[DFT-r2SCAN] Cu4NiSi2S7 [P1]: ⟨V_Bader⟩(Cu) = 13.3 Å³, ⟨V_Bader⟩(Ni) = 12.9 Å³, ⟨V_Bader⟩(Si) = 6.2 Å³, ⟨V_Bader⟩(S) = 23.5 Å³
[DFT-r2SCAN] LuPtP [P-6m2, no. 187]: ⟨V_Bader⟩(Lu) = 13.8 Å³, ⟨V_Bader⟩(Pt) = 22.5 Å³, ⟨V_Bader⟩(P) = 18.2 Å³
[r²SCAN+rVV10] K4PI [Pnma, no. 62]: ⟨V_Bader⟩(K) = 25.7 Å³, ⟨V_Bader⟩(P) = 59.8 Å³, ⟨V_Bader⟩(I) = 65.6 Å³
[DFT-r2SCAN] Y5Zn2Sn [I4/mcm, no. 140]: ⟨V_Bader⟩(Y) = 19.9 Å³, ⟨V_Bader⟩(Zn) = 32.1 Å³, ⟨V_Bader⟩(Sn) = 45.0 Å³
[DFT-r2SCAN] La2In3Sn3 [Pmmm]: ⟨V_Bader⟩(La) = 23.4 Å³, ⟨V_Bader⟩(In) = 27.2 Å³, ⟨V_Bader⟩(Sn) = 30.3 Å³
[DFT-r2SCAN] BaTi2F11 [Ima2]: ⟨V_Bader⟩(Ba) = 24.9 Å³, ⟨V_Bader⟩(Ti) = 6.7 Å³, ⟨V_Bader⟩(F) = 15.6 Å³
[r²SCAN+rVV10] Cs3Ce3MnS8 [R-3m]: ⟨V_Bader⟩(Cs) = 36.9 Å³, ⟨V_Bader⟩(Ce) = 19.1 Å³, ⟨V_Bader⟩(Mn) = 12.8 Å³, ⟨V_Bader⟩(S) = 32.7 Å³
[DFT-r2SCAN] L21 Ni2ZnGe: ⟨V_Bader⟩(Ni) = 11.4 Å³, ⟨V_Bader⟩(Zn) = 10.5 Å³, ⟨V_Bader⟩(Ge) = 13.8 Å³